According to r²SCAN+D3(BJ)-ATM, the V<sub>Mg</sub><sup>0</sup> defect (next to 12 Mg) in Mg-In compound Mg<sub>7</sub>In (space group Fm-3m) (Mg-rich environment, 64 atoms per supercell) (remark: doubtful) has a defect formation energy of 1.22 eV.
According to GGA-PBEsol, the H<sub>i</sub><sup>0</sup> defect in silver chromium tantalum sulfide (Ag<sub>2</sub>Cr<sub>3</sub>TaS<sub>8</sub>) (space group P2/m) (28-atom simulation cell, with respect to the elemental phases) (remark: not the ground state) has a defect formation energy of 2.16 eV.
According to PET-OMat-S (machine-learned potential), the Cd<sub>Pb</sub><sup>0</sup> defect in CdPb<sub>2</sub>Se<sub>2</sub>Te (space group P-3m1) (24-atom simulation cell, with respect to the elemental phases) has a defect formation energy of 0.29 eV.
According to PET-MAD-S 1.6 (machine-learned potential), a neutral Ir vacancy in IrO2 (space group P42/mnm) (24-atom cell, Ir-rich) has a defect formation energy of 3.88 eV.
At the r²SCAN level, the Ga<sub>Y</sub><sup>0</sup> defect in Y-Pd-Ga compound Y<sub>2</sub>PdGa<sub>7</sub> (space group P-4m2) (30-atom simulation cell, with respect to the elemental phases) (remark: doubtful: the cell's symmetry or starting geometry may have kept it from a lower structure) shows a defect formation energy of 2.94 eV.
According to PET-MAD-S 1.6 (machine-learned potential), the V<sub>W</sub><sup>0</sup> defect in tungsten oxide (WO<sub>3</sub>) (space group P-42<sub>1</sub>m) (W-rich environment, 32 atoms per supercell) has a defect formation energy of 13.47 eV.
According to PET-OMat-S (machine-learned potential), a neutral Na vacancy in NaIrS2 (space group P-3m1) (36-atom cell, from the pure elements) has a defect formation energy of 1.39 eV.
According to r²SCAN+D3(BJ), the v<sub>O</sub><sup>0</sup> defect (site 8 of 8) in hafnium titanium vanadium oxide (HfTi<sub>2</sub>VO<sub>8</sub>) (space group Cm) (36-atom simulation cell, with respect to the elemental phases) (remark: doubtful: it includes the strain energy of another functional's geometry) has a defect formation energy of 3.80 eV.
At the SevenNet-l3i5 (machine-learned potential) level, a neutral In interstitial in Ir2InO6 (space group P-31m) (27-atom cell, from the pure elements) shows a defect formation energy of -0.17 eV.
According to rVV10, the La<sub>Pt</sub><sup>0</sup> defect (site 1 of 3) in lanthanum platinum tin silicide (La<sub>2</sub>Pt<sub>4</sub>SnSi<sub>3</sub>) (space group P-4m2) (30-atom simulation cell, with respect to the elemental phases) (remark: doubtful: it includes the strain energy of another functional's geometry) has a defect formation energy of 3.41 eV.
According to BEEF-vdW, the V<sub>Zr</sub><sup>0</sup> defect (next to 3 Pd, 12 Zn and 1 Zr) in Zr-Pd-Zn compound Zr<sub>3</sub>PdZn<sub>8</sub> (space group Cm) (36-atom simulation cell, with respect to the elemental phases) (remark: doubtful: it includes the strain energy of another functional's geometry) has a defect formation energy of 2.08 eV.
According to HSE06+D3(BJ), a neutral S interstitial in ZrSn3S7Se (space group P3m1) (36-atom cell, from the pure elements) (remark: doubtful: it includes the strain energy of another functional's geometry) has a defect formation energy of 0.96 eV.
According to r²SCAN, the N<sub>i</sub><sup>0</sup> defect in nickel indium carbide (Ni<sub>6</sub>In<sub>2</sub>C) (space group P4/mmm) (36-atom simulation cell, with respect to the elemental phases) (remark: doubtful: the cell's symmetry or starting geometry may have kept it from a lower structure) has a defect formation energy of 2.04 eV.
At the r²SCAN level, the V<sub>Bi</sub><sup>0</sup> defect (next to 3 Au and 3 Cu) in Au-Cu-Sn-Bi compound AuCu<sub>3</sub>Sn<sub>2</sub>Bi<sub>2</sub> (space group P3m1) (32-atom simulation cell, with respect to the elemental phases) shows a defect formation energy of 0.90 eV.
At the GAM level, neutral vanadium on the Ru site in vanadium ruthenium germanide (VRu<sub>4</sub>Ge<sub>3</sub>) (space group I4/mmm) (32-atom simulation cell, with respect to the elemental phases) (remark: doubtful: it includes the strain energy of another functional's geometry) shows a defect formation energy of 0.37 eV.
According to HSE, the V<sub>Al</sub><sup>0</sup> defect in Heusler AlCo<sub>2</sub>Nb (space group Fm-3m) (32-atom simulation cell, with respect to the elemental phases) (remark: doubtful: it includes the strain energy of another functional's geometry) has a defect formation energy of 5.29 eV.
At the r²SCAN level, a neutral V vacancy in AgVF6 (space group R-3) (32-atom cell, from the pure elements) shows a defect formation energy of 16.08 eV.
At the PBEsol+D3 level, the Al<sub>As</sub><sup>0</sup> defect (site 5 of 7) in indium gallium aluminum arsenide (InGa<sub>4</sub>Al<sub>2</sub>As<sub>7</sub>) (space group R3m) (42-atom simulation cell, with respect to the elemental phases) (remark: doubtful: it includes the strain energy of another functional's geometry) shows a defect formation energy of 2.46 eV.
At the r²SCAN level, the O<sub>i</sub><sup>0</sup> defect in S<sub>2</sub>SeZn<sub>3</sub> (space group I-4m2) (30-atom simulation cell, with respect to the elemental phases) shows a defect formation energy of 0.22 eV.
According to HSE, a neutral arsenic vacancy in tetragonal Cs2Sr2AsBi (space group P4mm, no. 99) (24-atom cell, from the pure elements) has a defect formation energy of 3.80 eV.
At the GGA-PBEsol level, the V<sub>P</sub><sup>0</sup> defect in nickel gallium phosphide (Ni<sub>7</sub>GaP<sub>2</sub>) (space group I4/mmm) (50-atom simulation cell, with respect to the elemental phases) shows a defect formation energy of 3.41 eV.
At the HSE level, the V<sub>Sc</sub><sup>0</sup> defect (13-fold site) in scandium gallium oxide (Sc<sub>9</sub>Ga<sub>3</sub>O<sub>2</sub>) (space group P-3m1) (28-atom simulation cell, with respect to the elemental phases) (remark: doubtful: it includes the strain energy of another functional's geometry) shows a defect formation energy of 0.72 eV.
According to rev-vdW-DF2, the Rh<sub>Ir</sub><sup>0</sup> defect in Mg-Ir-Rh-Sn compound Mg<sub>3</sub>Ir<sub>2</sub>RhSn<sub>3</sub> (space group P-62m) (27-atom simulation cell, with respect to the elemental phases) (remark: doubtful: it includes the strain energy of another functional's geometry) has a defect formation energy of -0.28 eV.
According to PBEsol+D3, the V<sub>Ga</sub><sup>0</sup> defect (site 3 of 5) in ordered GaAs<sub>0.4</sub>Sb<sub>0.6</sub> (space group Cm) (30-atom simulation cell, with respect to the elemental phases) (remark: doubtful: it includes the strain energy of another functional's geometry) has a defect formation energy of 2.49 eV.
At the LDA level, the S<sub>Te</sub><sup>0</sup> defect in MoSTe (space group P-6m2) (54-atom simulation cell, with respect to the elemental phases) (remark: doubtful: it includes the strain energy of another functional's geometry) shows a defect formation energy of -1.35 eV.
At the GGA-PBEsol level, the S<sub>i</sub><sup>0</sup> defect in magnesium sulfide (MgS) (space group F-43m) (Mg-rich environment, 54 atoms per supercell) shows a defect formation energy of 4.25 eV.
According to HSE, the V<sub>Ti</sub><sup>0</sup> defect in Ti-Ta-W-Ru compound TiTaWRu (space group P4mm) (32-atom simulation cell, with respect to the elemental phases) (remark: doubtful: it includes the strain energy of another functional's geometry) has a defect formation energy of 5.29 eV.
At the r²SCAN level, the V<sub>Cu</sub><sup>0</sup> defect in CuGaO<sub>4</sub>Si (space group I2<sub>1</sub>2<sub>1</sub>2<sub>1</sub>) (28-atom simulation cell, with respect to the elemental phases) shows a defect formation energy of -0.47 eV.
According to LDA, the Li<sub>i</sub><sup>0</sup> defect in potassium strontium tin chloride (K<sub>2</sub>SrSnCl<sub>6</sub>) (space group R3) (30-atom simulation cell, with respect to the elemental phases) (remark: doubtful: it includes the strain energy of another functional's geometry) has a defect formation energy of -0.17 eV.
At the MS-B86bl level, the V<sub>O</sub><sup>0</sup> defect (next to 1 Cd and 3 Zn) in cadmium zinc oxide (CdZn<sub>5</sub>O<sub>6</sub>) (space group C222) (24-atom simulation cell, with respect to the elemental phases) (remark: doubtful: it includes the strain energy of another functional's geometry) shows a defect formation energy of 2.67 eV.
According to r²SCAN+SOC, the Y<sub>Ag</sub><sup>0</sup> defect in yttrium silver tin selenide (Y<sub>3</sub>Ag<sub>3</sub>SnSe<sub>8</sub>) (space group R-3m) (30-atom simulation cell, with respect to the elemental phases) (remark: doubtful: it includes the strain energy of another functional's geometry) has a defect formation energy of -4.63 eV.
According to GGA-PBEsol, a neutral As vacancy in Cs2AuAs (space group Cmcm) (32-atom cell, from the pure elements) has a defect formation energy of 2.59 eV.